Calculated properties

Crystal & Space group & System & Method & Remark & Result \\
\hline
TaAgCu4 & F-43m, no. 216 & on the lattice of TaRhCu4 & GGA-PBEsol & - & polycrystalline Poisson's ratio ν (Hill average) 0.306; polycrystalline longitudinal sound velocity 5.507 km s⁻¹; isotropic aggregate V_S 2.913 km s⁻¹; θ_D from elastic constants 418.5 K \\
CoFePdNi & P2/m, no. 10 & - & r²SCAN & doubtful: the cell isn't fully relaxed & polycrystalline Poisson's ratio ν (Hill average) 0.324; polycrystalline longitudinal sound velocity 5.413 km s⁻¹; isotropic aggregate V_S 2.761 km s⁻¹; θ_D from elastic constants 398.9 K \\
Rb3CoH6 & Fm-3m & - & LDA & - & polycrystalline Poisson's ratio ν (Hill average) 0.233; polycrystalline longitudinal sound velocity 4.047 km s⁻¹; isotropic aggregate V_S 2.389 km s⁻¹; θ_D from elastic constants 326.3 K \\
ordered MgCd0.25Hg0.75LaIn & P-43m, no. 215 & - & HSE & - & polycrystalline Poisson's ratio ν (Hill average) 0.369; polycrystalline longitudinal sound velocity 3.104 km s⁻¹; isotropic aggregate V_S 1.413 km s⁻¹; θ_D from elastic constants 159.4 K \\
ScCu4Cd & F-43m, no. 216 & - & GGA-PBEsol & - & polycrystalline Poisson's ratio ν (Hill average) 0.292; polycrystalline longitudinal sound velocity 5.113 km s⁻¹; isotropic aggregate V_S 2.772 km s⁻¹; θ_D from elastic constants 382.2 K \\
PdP2 & Pa-3, no. 205 & on the lattice of NiP2 & GGA-PBEsol & - & polycrystalline Poisson's ratio ν (Hill average) 0.343; polycrystalline longitudinal sound velocity 8.280 km s⁻¹; isotropic aggregate V_S 4.049 km s⁻¹; θ_D from elastic constants 574.4 K \\
Sr2CdSeO6 & Fm-3m, no. 225 & - & GGA-PBEsol & - & polycrystalline Poisson's ratio ν (Hill average) 0.316; polycrystalline longitudinal sound velocity 5.933 km s⁻¹; isotropic aggregate V_S 3.075 km s⁻¹; θ_D from elastic constants 439.5 K \\
MgTiNi4 & F-43m, no. 216 & - & r²SCAN & - & polycrystalline Poisson's ratio ν (Hill average) 0.295; polycrystalline longitudinal sound velocity 6.404 km s⁻¹; isotropic aggregate V_S 3.454 km s⁻¹; θ_D from elastic constants 496.4 K \\
CrNi2Ga & P4/mmm, no. 123 & - & r²SCAN & - & polycrystalline Poisson's ratio ν (Hill average) 0.305; polycrystalline longitudinal sound velocity 5.663 km s⁻¹; isotropic aggregate V_S 2.998 km s⁻¹; θ_D from elastic constants 434.2 K \\
Ba2ZrPdO6 & Fm-3m, no. 225 & - & GGA-PBEsol & - & polycrystalline Poisson's ratio ν (Hill average) 0.254; polycrystalline longitudinal sound velocity 6.498 km s⁻¹; isotropic aggregate V_S 3.732 km s⁻¹; θ_D from elastic constants 518.0 K \\
MgSnCl6 & R-3 & - & GGA-PBEsol & doubtful: two programs disagree under PBEsol & polycrystalline Poisson's ratio ν (Hill average) 0.217 \\
VFeIr2 & Pmmm, no. 47 & - & r²SCAN & doubtful & polycrystalline Poisson's ratio ν (Hill average) 0.301; polycrystalline longitudinal sound velocity 5.274 km s⁻¹; isotropic aggregate V_S 2.812 km s⁻¹; θ_D from elastic constants 392.4 K \\
L12 Fe3Pt & Pm-3m & - & GGA-PBEsol & - & polycrystalline Poisson's ratio ν (Hill average) 0.355; polycrystalline longitudinal sound velocity 4.633 km s⁻¹; isotropic aggregate V_S 2.198 km s⁻¹; θ_D from elastic constants 318.2 K \\
BeCu3S4 & P-43m & - & GGA-PBEsol & - & polycrystalline Poisson's ratio ν (Hill average) 0.354; polycrystalline longitudinal sound velocity 5.719 km s⁻¹; isotropic aggregate V_S 2.715 km s⁻¹; θ_D from elastic constants 360.1 K \\
Ti7Ni & Im-3m, no. 229 & - & GGA-PBEsol & - & polycrystalline Poisson's ratio ν (Hill average) 0.398; polycrystalline longitudinal sound velocity 5.498 km s⁻¹; isotropic aggregate V_S 2.267 km s⁻¹; θ_D from elastic constants 306.4 K \\
TaMo & Fd-3m, no. 227 & on the lattice of WMo & HSE & - & polycrystalline Poisson's ratio ν (Hill average) 0.384; polycrystalline longitudinal sound velocity 5.265 km s⁻¹; isotropic aggregate V_S 2.288 km s⁻¹; θ_D from elastic constants 307.7 K \\